Calculated properties

Formula	System	Functional	Remark	Fermi level above the amorphous InGaZnO$_4$ VBM at which charge states +1 and 0 have equal formation energy [eV]
single oxygen vacancy flanked by 2 N that substitute for 2 O, near the interface of amorphous SiO$_2$ on amorphous InGaZnO$_4$	depth in a-InGaZnO$_4$ = 3.3 Å, relative to interface 1	HISS	one site in one model; a metastable level in HSE06; the same calculation in HSE06 missed its lab check	1.93
N substituting for O, with H added, near the a-Al$_2$O$_3$/a-InGaZnO$_4$ interface	depth in a-InGaZnO$_4$ = 0.2 Å, relative to interface 1	r2SCAN	one site in one model; a metastable level in HSE06; the glass itself may hold the carrier; the passivant doesn't stay bonded at the defect; the same calculation in HSE06 missed its lab check	0.34